Computed values

crystal, symmetry, case, method, remark, result, observed
CoIrF6, R-3, at 3 GPa, PBEsol+SOC, -, largest local spin magnetic moment μ_spin 2.713 Bohr magnetons; maximum absolute site-resolved orbital moment m_orb 0.221 Bohr magnetons, -
Al6PAs4Sb, "Pmm2, orthorhombic", -, PET-OMAD-S (machine-learned potential), -, Debye temperature from elastic wave velocities 358.9 K, -
Mg2Cu3PtZn6, "Imm2, orthorhombic", -, r2SCAN+SOC, -, calculated band gap 0.00 eV, -
ZnGa2, "Fm-3m, cubic", -, HSE06 hybrid DFT, -, volume 18.7 Å³/atom, -
Nb8Hf, "I4/mmm, tetragonal", -, r2SCAN meta-GGA, -, DOS near EF (about ±0.2 eV) 1.417 states/eV per atom, -
Ti2O, "Pnnm, orthorhombic", lattice fixed to that of Zr2O, optB86b-vdW, -, DOS near EF (about ±0.2 eV) 0.664 states/eV per atom, -
Pb5Se4Te, "C2/m, monoclinic", "+1.5% uniaxial deformation along [001], cell otherwise fixed", HSE06 hybrid DFT, -, mean nearest-neighbour distance 3.092 Å; minimum distance from Te to its nearest neighbors 3.211 Å; maximum first-shell bond length around tellurium 3.236 Å, -
Fe2Sb2O7, "C2/m, monoclinic", lattice fixed to that of Fe2As2O7, CHGNet 0.3.0 (machine-learned potential), doubtful: it relaxed to a cell whose proportions differ from the given one's by over 8%; without LO-TO splitting, maximum zone-center phonon frequency (no LO-TO splitting) 856 cm-1, -
SnSi7C8, "P-4m2, tetragonal", -, r2SCAN meta-GGA, -, volume 11.0 Å³/atom, -
CaLa3, P-6m2, -, r2SCAN-L, -, DOS near EF (about ±0.2 eV) 1.856 states/eV per atom, -
FePd2Cu, P4/mmm, -, EAM (force field), -, lowest Γ-point phonon frequency excluding acoustic modes (imaginary reported as negative) 101.1 cm-1, -
Mg2AuZn3, "R-3m, rhombohedral", -, r2SCAN+SOC, -, DOS near EF (about ±0.2 eV) 0.245 states/eV per atom, -
Ge4Si3C, "Pm, monoclinic", under biaxial strain of -2.4% in the (100) plane, r2SCAN meta-GGA, -, lattice parameter a 6.533 Å; cell length b 3.642 Å; c lattice constant 6.368 Å; crystallographic density Dx 4.472 g/cm3; mean nearest-neighbour distance 2.172 Å; minimum distance from Si to its nearest neighbors 1.991 Å, -
Mg3Te2Se, Immm, -, PBEsol+D3(BJ), doubtful, CBM effective mass 0.24 m_e, -
Ga4BSb5, "I-4m2, tetragonal", -, BLYP+D3(BJ), -, volume 26.9 Å³/atom, -
SrIn2S4, "I422, tetragonal", -, DFT (PBEsol), -, hole conductivity effective mass (directional harmonic mean) 0.850 m_e; G_Hill 19.46 GPa; E_Hill 49.23 GPa; C11 55.54 GPa; C12 19.71 GPa, -
Zr3SeS5, "R3, rhombohedral", under biaxial strain of +1% in the (0001) plane, rVV10, without LO-TO splitting, maximum zone-center phonon frequency (no LO-TO splitting) 298 cm-1, -
MgHg2S3, "Cc, monoclinic", -, SOGGA, -, CBM effective mass 0.09 m_e, -
CdO, Fm-3m, -, vdW-DF3-opt2, -, DOS near EF (about ±0.4 eV) 0.308 states/eV per atom, -
ZrS2, "Fd-3m, cubic", -, HSE06 hybrid DFT, -, calculated band gap 1.25 eV, ZrS2 (P-3m1): band gap = 1.82 eV
SrCa3Hg2Ge2, "P-4m2, tetragonal", -, HSE06 hybrid DFT, -, calculated band gap 0.15 eV, -
Ca2Os2Ge2C, C2/m, +3.6% shear strain between [010] and [001], HSE06 hybrid DFT, -, calculated band gap 0.00 eV, -
CaMg2Bi2, "P-3m1, trigonal", under 1 GPa, r2SCAN meta-GGA, without LO-TO splitting, maximum zone-center phonon frequency (no LO-TO splitting) 246 cm-1, -
Al3PBiSb, "P3m1, trigonal", -, N12, -, volume 26.3 Å³/atom, -